When an isolated sheet of BiYO2Cl2 is calculated with GGA-PBE (remark: doubtful: it includes the strain energy of another functional's geometry), the ΔE_mix vs. isostructural 2D BiOCl and 2D YOCl is 14.54 meV per atom.